Simulation summary

Compound & Space group & Case & Theory & Result \\
\hline
MgHgBeS3 & Imm2 & -1.5% biaxial strain in the (001) plane & r²SCAN+rVV10 & energy relative to the unstrained structure 2.320 meV atom⁻¹; average in-plane stress (σ$_{xx}$ + σ$_{yy}$)/2 (tensile > 0) -1.207 GPa \\
LiCa$_2$AgBr$_6$ & R3, rhombohedral & uniaxially strained by +4.5% along [1$\bar{1}$00], zero transverse strain & PET-OMat-S (machine-learned potential) & energy relative to the unstrained structure 5.953 meV atom⁻¹; uniaxial stress σ (positive in tension) 1.344 GPa \\
HfZrTiS6 & Cm & +2.4% uniaxial strain along [010] & PET-OMAD-S+D3(BJ) (machine-learned potential) & energy relative to the unstrained structure 4.339 meV atom⁻¹; uniaxial stress σ (positive in tension) 2.963 GPa \\
BaCaNi & P2$_1$/m, monoclinic & uniaxial [100] strain of -2% & DFT (PBEsol) & energy relative to the unstrained structure 0.832 meV atom⁻¹; uniaxial stress σ (positive in tension) -0.409 GPa \\
MgCdZn$_2$O$_4$ & I$\bar{4}$m2, tetragonal & biaxial ε$_∥$ = +1%, (001) plane & MACE-MPA-0 (machine-learned potential) & energy relative to the unstrained structure 1.182 meV atom⁻¹; average in-plane stress (σ$_{xx}$ + σ$_{yy}$)/2 (tensile > 0) 1.677 GPa \\
beta-CoGa & - & uniaxial [001] strain of -1% & DFT (r2SCAN) & energy relative to the unstrained structure 0.581 meV atom⁻¹; uniaxial stress σ (positive in tension) -1.560 GPa \\
ZrS$_3$ & P2$_1$/m, monoclinic & uniaxial [010] strain of +1.5% & r²SCAN+D3(BJ) & energy relative to the unstrained structure 2.113 meV atom⁻¹; uniaxial stress σ (positive in tension) 2.144 GPa \\
AgInAt$_4$ & I$\bar{4}$, tetragonal & biaxial ε$_∥$ = -0.8%, (001) plane & DFT (r2SCAN) & energy relative to the unstrained structure 0.131 meV atom⁻¹; average in-plane stress (σ$_{xx}$ + σ$_{yy}$)/2 (tensile > 0) -0.058 GPa \\
BeZn$_3$S$_4$ & P$\bar{4}$3m, cubic & uniaxial [001] strain of +1.6% & DFT-LDA & energy relative to the unstrained structure 1.055 meV atom⁻¹; uniaxial stress σ (positive in tension) 1.238 GPa \\
beta-cristobalite SiO$_2$ & I$\bar{4}$2d, tetragonal & biaxial ε$_∥$ = +1.5%, (110) plane & Tersoff (force field) & energy relative to the unstrained structure 2.324 meV atom⁻¹; average in-plane stress (σ$_{xx}$ + σ$_{yy}$)/2 (tensile > 0) 1.569 GPa \\
Na$_2$LiInBr$_2$Cl$_4$ & P1, triclinic & uniaxial [100] strain of -1.6% & DFT (r2SCAN) & energy relative to the unstrained structure 0.692 meV atom⁻¹; uniaxial stress σ (positive in tension) -0.524 GPa \\
ordered Si$_{0.5}$Ge$_{0.5}$ & P$\bar{4}$m2, tetragonal & uniaxially strained by +3% along [100], zero transverse strain & DFT-LDA & energy relative to the unstrained structure 9.519 meV atom⁻¹; uniaxial stress σ (positive in tension) 4.742 GPa \\
Cd4ZnSTe4 & R3m & -1.5% biaxial strain in the (11-20) plane, other dimensions held & DFT-LDA & energy relative to the unstrained structure 5.013 meV atom⁻¹; average in-plane stress (σ$_{xx}$ + σ$_{yy}$)/2 (tensile > 0) -1.815 GPa \\
ZnSiN$_2$ & R3m, rhombohedral & [1$\bar{1}$00], [0001] shear strain component = +6.75% & DFT (r2SCAN) & energy relative to the unstrained structure 11.74 meV atom⁻¹; stress in shear 5.242 GPa \\
omega-phase Ti & - & uniaxial [0001] strain of -0.75% & PET-MAD-S 1.6 (machine-learned potential) & energy relative to the unstrained structure 0.572 meV atom⁻¹; uniaxial stress σ (positive in tension) -1.491 GPa \\
zinc blende GaSb & F$\bar{4}$3m, cubic & [110], [001] shear strain component = +6.75% & DFT (PBEsol) & energy relative to the unstrained structure 15.35 meV atom⁻¹; stress in shear 2.521 GPa \\